O8 Sn1 Ti3 (space group No. 12)
functional: HSE06
theoretical bandgap: 4.04 eV